PET-OMAD-S+D3(BJ) (machine-learned potential) predicts that ordered CdBr0.75Cl1.25 (Pm) has a shear modulus (Hill average) of 11.57 GPa, a Young's modulus (Hill average) of 30.01 GPa, a highest zone-centre vibration of the computed cell of 229.3 cm⁻¹, an energy of mixing from CdBr2 and CdCl2 in the R-3m structure of 2.593 meV/atom and a Poisson's ratio (Hill average) of 0.297.
PET-MAD-S 1.6 (machine-learned potential) gives Cu3NbS3Se (R3m) a shear modulus (Hill average) of 24.64 GPa, a Young's modulus (Hill average) of 61.09 GPa, an elastic constant C11 of 68.19 GPa, an elastic constant C12 of 19.85 GPa, an elastic constant C13 of 27.57 GPa and an elastic constant C33 of 65.91 GPa.
PET-MAD-S 1.6 (machine-learned potential) gives LaYPtPd (Amm2) a shear modulus (Hill average) of 21.89 GPa, a Young's modulus (Hill average) of 59.61 GPa, a Poisson's ratio (Hill average) of 0.361, a longitudinal speed of sound in a polycrystal of 3.296 km/s, a transverse speed of sound in a polycrystal of 1.535 km/s and an elastic Debye temperature of 179.3 K.
PET-OMAD-S (machine-learned potential) predicts that ScTaP2 (R-3m) has a shear modulus (Hill average) of 67.62 GPa, a Young's modulus (Hill average) of 174.7 GPa, an elastic constant C11 of 230.0 GPa, an elastic constant C12 of 81.33 GPa, an elastic constant C13 of 111.0 GPa and an elastic constant C33 of 192.3 GPa.
PET-OMAD-S (machine-learned potential) predicts that ordered Mg0.5Hg0.5Te (P3m1) has a shear modulus (Hill average) of 10.70 GPa, a Young's modulus (Hill average) of 29.32 GPa, an elastic constant C11 of 53.79 GPa, an elastic constant C12 of 34.17 GPa, an elastic constant C13 of 25.36 GPa and an elastic constant C33 of 60.83 GPa.
PET-MAD-S 1.6 (machine-learned potential) predicts that AuCoS2 (P6_3/mmc) has a shear modulus (Hill average) of 47.09 GPa, a Young's modulus (Hill average) of 123.5 GPa, an elastic constant C11 of 152.8 GPa, an elastic constant C12 of 58.50 GPa, an elastic constant C13 of 68.51 GPa and an elastic constant C33 of 359.8 GPa.
PET-OMAD-S (machine-learned potential) gives In3P2As (Pmm2) a shear modulus (Hill average) of 29.24 GPa, a Young's modulus (Hill average) of 75.66 GPa, a Poisson's ratio (Hill average) of 0.294, a Vickers hardness (empirical estimate) of 4.415 GPa, a longitudinal speed of sound in a polycrystal of 4.448 km/s and a transverse speed of sound in a polycrystal of 2.403 km/s.
PBEsol gives AuCuBr6 (R-3) a shear modulus (Hill average) of 8.21 GPa, a Young's modulus (Hill average) of 21.77 GPa, an elastic constant C11 of 28.35 GPa, an elastic constant C12 of 9.54 GPa, an elastic constant C13 of 22.03 GPa and an elastic constant C33 of 44.11 GPa.
PET-OMat-S (machine-learned potential) predicts that Na3Sr2CaAsSb2 (Amm2) has a shear modulus (Hill average) of 17.72 GPa, a Young's modulus (Hill average) of 44.72 GPa, a highest zone-centre vibration of the computed cell of 204.5 cm⁻¹, an energy of mixing from Na3Sr3AsSb2 and Na3Ca3AsSb2 in the P-62m structure of 1.593 meV/atom, a Poisson's ratio (Hill average) of 0.262 and a longitudinal speed of sound in a polycrystal of 3.841 km/s.
PET-MAD-S 1.6 (machine-learned potential) gives LaCuSi3 (I4mm) a shear modulus (Hill average) of 42.56 GPa, a Young's modulus (Hill average) of 111.9 GPa, an elastic constant C11 of 136.0 GPa, an elastic constant C12 of 72.11 GPa, an elastic constant C13 of 84.13 GPa and an elastic constant C33 of 160.1 GPa.
PBEsol gives CaInGeH (P3m1) a shear modulus (Hill average) of 31.88 GPa, a Young's modulus (Hill average) of 78.17 GPa, an elastic constant C11 of 118.0 GPa, an elastic constant C12 of 39.27 GPa and an elastic constant C13 of 22.64 GPa.
MACE-MPA-0 (machine-learned potential) predicts that V2Cr3 (I4/mmm) has a shear modulus (Hill average) of 96.79 GPa, a Young's modulus (Hill average) of 256.3 GPa, an elastic constant C11 of 463.7 GPa, an elastic constant C12 of 135.9 GPa, an elastic constant C13 of 138.2 GPa and an elastic constant C33 of 435.1 GPa.
rVV10 gives SiGe3Te4I4 (P1) (remark: doubtful: it relaxed to a cell whose proportions differ from the given one's by over 8%) a shear modulus (Hill average) of 9.68 GPa, a Young's modulus (Hill average) of 25.14 GPa, a highest zone-centre vibration of the computed cell of 371.0 cm⁻¹, an energy of mixing from SiTeI and GeTeI in the C2/m structure of 2.907 meV/atom and a Poisson's ratio (Hill average) of 0.298.
MACE-MPA-0 (machine-learned potential) predicts that InSiP (R3m) has a shear modulus (Hill average) of 28.48 GPa, a Young's modulus (Hill average) of 74.84 GPa, an elastic constant C11 of 105.5 GPa, an elastic constant C12 of 52.08 GPa, an elastic constant C13 of 39.83 GPa and an elastic constant C33 of 129.3 GPa.
PET-MAD-S 1.6 (machine-learned potential) predicts that HgZn2SSe2 (P3m1) has a shear modulus (Hill average) of 23.17 GPa, a Young's modulus (Hill average) of 61.38 GPa, an elastic constant C11 of 88.81 GPa, an elastic constant C12 of 39.64 GPa, an elastic constant C13 of 38.82 GPa and an elastic constant C33 of 116.0 GPa.
PET-OMAD-S (machine-learned potential) predicts that Li2InBiTe4 (P2/m) has a shear modulus (Hill average) of 21.76 GPa, a Young's modulus (Hill average) of 53.25 GPa, a Poisson's ratio (Hill average) of 0.223, a longitudinal speed of sound in a polycrystal of 3.071 km/s, a transverse speed of sound in a polycrystal of 1.833 km/s and an elastic Debye temperature of 200.9 K.